GeTe(100) [Fm-3m]/PbTiO3(210) [P4mm] junction by r2SCAN+rVV10 -> shortest interatomic distance across the interface 1.87 Å, dipole potential step across the interface 0.854 eV
Ba3Mo2O9 (R-3m) by r²SCAN -> net magnetic moment μ 0.00 μ_B/atom
SnS(100) [Pnma]/InS(010) [Pnnm] junction by r2SCAN+rVV10 -> work of separation 0.625 J/m², shortest interatomic distance across the interface 2.52 Å, dipole potential step across the interface -1.73 eV
Fm-3m Ag(111) on Pnma CaH2(100) by r2SCAN+rVV10 (remark: this method failed a lab check: work of separation) -> work of separation 0.986 J/m²
P42/mnm TaO2(110) on P6/mmm LaZn5(0001) by r2SCAN+rVV10 -> work of separation 1.62 J/m², shortest interatomic distance across the interface 1.99 Å, work function difference (TaO2 minus LaZn5) -0.322 eV
TaRu(101) [P4/mmm]/CeO2(110) [Fm-3m] junction by r2SCAN+rVV10 -> shortest interatomic distance across the interface 2.03 Å, dipole potential step across the interface 1.35 eV
InP(110) [F-43m]/Cs2PbCl6(110) [Fm-3m] by r2SCAN+rVV10 with HSE06 band edges -> barrier height for holes going from InP to Cs2PbCl6 2.14 eV, barrier height for electrons going from Cs2PbCl6 to InP 1.10 eV
vertical CH/W0.75Mo0.25Se2 heterostructure of monolayers by r2SCAN+rVV10 with HSE06 band edges -> barrier height for electrons going from W0.75Mo0.25Se2 to CH 2.53 eV
Ge(100) [Fd-3m]/Al4C3(0001) [R-3m] by r2SCAN+rVV10 with HSE06 band edges -> barrier height for holes going from Ge to Al4C3 1.30 eV, barrier height for electrons going from Al4C3 to Ge -0.174 eV
ZrSe2(0001) [P-3m1]/CuGaSe2(101) [I-42d] junction by r2SCAN+rVV10 -> work of separation 0.228 J/m², shortest interatomic distance across the interface 2.43 Å, dipole potential step across the interface 0.169 eV
Sc2AlSi2 (P4/mbm) by r²SCAN -> crystal density 3.32 g/cc, formation energy ΔE_cp relative to the most competing phases -25 meV per atom, atomisation energy per atom 4.94 eV per atom, DOS(E_F) 0.31 per eV per atom
BeS(111)B [F-43m]/CaZn2P2(0001) [P-3m1] by r2SCAN+rVV10 with HSE06 band edges -> barrier height for holes going from BeS to CaZn2P2 -1.46 eV, barrier height for electrons going from CaZn2P2 to BeS 1.12 eV
vertical MgBr2/WSTe heterostructure of monolayers by r2SCAN+rVV10 -> interlayer adhesion energy 12.5 meV/Å², d_interlayer 3.82 Å, interlayer dipole step -0.0752 eV
Li2CeP2(0001) [P-3m1]/YSF(0001) [P6_3/mmc] junction by r2SCAN+rVV10 -> work of separation 0.987 J/m², shortest interatomic distance across the interface 1.77 Å, dipole potential step across the interface -2.06 eV
Lu(0001) [P6_3/mmc]/Ac2O3(0001) [P-3m1] junction by r2SCAN+rVV10 (remark: this method failed a lab check: work of separation) -> work of separation 1.54 J/m²
AlCo on a ZrO2 substrate by r2SCAN with HSE06 band edges (remark: a learned potential made the glass; doubtful) -> p-type barrier height 3.93 eV